fluorinated monoclinic HfO2(-111), with 18.3 F per nm², reaction Hf(py)* + pyridine(g) → Hf(py)2* (py = pyridine) at a top Hf atom (originally bonded to 6 F; already out on the surface, 6.3 Å from its lattice site), in a rebuilt form of the surface, 1.31 nm² cell by RPBE//r2SCAN+rVV10 (remark: not checked against measurements; crowded by its periodic images; the surface has many rebuilt forms, and lower ones may exist; the surface is metastable, as it has a lower form) => reaction energy of the ligand's uptake -0.89 eV
pristine α-Al2O3(0001), reaction Al(OiPr)2* + iPrOH(g) → Al(OiPr)3* + H* (on O) at a top Al atom (originally bonded to 3 O), simulation cell with a 1.37 nm² cross-section parallel to the surface by HSE06-D3(BJ)//r2SCAN+rVV10 (remark: not checked against measurements) => reaction energy of the ligand's uptake -3.49 eV
HfF4 (-111), reaction Hf(CH3)3* + F* + CH4(g) → Hf(CH3)4* + HF(g) at a top Hf atom (originally bonded to 6 F), simulation cell with a 1.78 nm² cross-section parallel to the surface by HSE06-D3(BJ)//r2SCAN+rVV10 (remark: not checked against measurements) => reaction energy of the ligand's uptake 3.07 eV
LaCl3 (10-10), reaction La(PEt3)* + PEt3(g) → La(PEt3)2* at a top La atom (originally bonded to 8 Cl), simulation cell with a 1.96 nm² cross-section parallel to the surface by RPBE//r2SCAN+rVV10 (remark: not checked against measurements; a state may be metastable) => reaction energy of the ligand's uptake 0.98 eV
FeF3(01-12) slab at its fivefold-coordinated site, reaction FeCl2* + F* + SiCl4(g) → FeCl3* + SiFCl3(g) at a top Fe atom (originally bonded to 5 F), simulation cell with a 1.33 nm² cross-section parallel to the surface by ωB97M-V//r2SCAN+rVV10 (remark: not checked against measurements; a state may be metastable) => reaction energy of the ligand's uptake 0.68 eV
clean NiO(100), reaction NiCl2(py)* + pyridine(g) → NiCl2(py)2* (py = pyridine) at a top Ni atom (originally bonded to 5 O), simulation cell with a 1.38 nm² cross-section parallel to the surface by RPBE//r2SCAN+rVV10 (remark: not checked against measurements) => reaction energy of the ligand's uptake 0.06 eV
SrF2 (111), reaction Sr* + F* + HNMe2(g) → Sr(NMe2)* + HF(g) at a top Sr atom (originally bonded to 7 F), simulation cell with a 1.29 nm² cross-section parallel to the surface by r2SCAN+rVV10 (remark: not checked against measurements) => reaction energy of the ligand's uptake 2.22 eV
bare CoO(100), reaction Co* + CH3COOH(g) → Co(CH3COO)* + H* (on O) at a top Co atom (originally bonded to 5 O), 1.42 nm² cell by r2SCAN+rVV10 (remark: not checked against measurements) => reaction energy of the ligand's uptake -1.57 eV